Simulation summary

| Crystal | Space group | Method | Remark | Mixing enthalpy with respect to Fm3̄m Ba₂UCoO₆ and Fm3̄m Sr₂UCoO₆ [meV per atom] |
|---|---|---|---|---|
| BaSrUCoO6 | F-43m | DFT (PBEsol) | doubtful: the cell and its end members may not have kept one structure | 3.581 |